Calculations on an O atom (bonded to 3 In; 3.07 Å from the defect) at an O vacancy holding one H (charge -1; as H on metal; the missing O was bonded to 1 In, 1 Ga and 2 Zn; nearest metals Ga at 1.7 Å, Zn at 1.9 Å, Zn at 1.9 Å, In at 2.6 Å and Ga at 3.2 Å) in amorphous In-Ga-Zn oxide (In:Ga:Zn = 4:2:3) with LAK on r2SCAN geometries (remark: such values missed their lab check; a learned potential made the glass; metals trap two of the electrons, and in HSE06 such forms are almost never as stable as charge +1) yield a ¹⁷O quadrupole coupling constant (C_Q) of 5.52 MHz.

Calculations on an O atom (bonded to 3 In; 3.25 Å from the defect) at an O vacancy with one H 2.9 Å away (charge -1; as H on metal; the missing O was bonded to 2 Ga and 1 Zn; the metals nearest to the vacant site are In at 2.1 Å, In at 2.1 Å, Zn at 2.2 Å, Zn at 3.3 Å and Ga at 3.4 Å) in amorphous In-Ga-Zn-O (In:Ga:Zn = 2:1:2) with HSE06 on r2SCAN geometries (remark: such values missed their lab check; a learned potential made the glass; it may ionize in a larger cell; metals trap two of the electrons, and in HSE06 such forms are almost never as stable as charge +1; includes a lasting rearrangement of the glass) yield a ¹⁷O quadrupole coupling constant (C_Q) of 3.98 MHz.

With HSE06 on r2SCAN geometries, we obtain for an O atom (bonded to 4 In; 3.53 Å from the defect) (the lower in coupling of 2 such) at interstitial H (charge +1; as a hydroxyl; nearest metals In at 2.6 Å, In at 2.7 Å, In at 2.8 Å, In at 2.9 Å and In at 3.0 Å) in amorphous In-Zn-O with In:Zn = 2:1 (remark: such values missed their lab check; a learned potential made the glass) a ¹⁷O quadrupole coupling constant (C_Q) of 1.26 MHz.

Calculations on an O atom (bonded to 1 In, 1 Ga and 2 Zn; 3.60 Å from the defect) at an O vacancy with one H 3.1 Å away (charge -1; as H on metal; the missing O was bonded to 3 Ga; the metals nearest to the vacant site are Ga at 1.6 Å, Ga at 2.3 Å, Ga at 2.6 Å, Ga at 3.0 Å and Zn at 3.2 Å) in amorphous In-Ga-Zn oxide (In:Ga:Zn = 1:4:1) with LAK on r2SCAN geometries (remark: such values missed their lab check; a learned potential made the glass; it may ionize in a larger cell; metals trap two of the electrons, and in HSE06 such forms are almost never as stable as charge +1; includes a lasting rearrangement of the glass) yield a ¹⁷O quadrupole coupling constant (C_Q) of 2.61 MHz.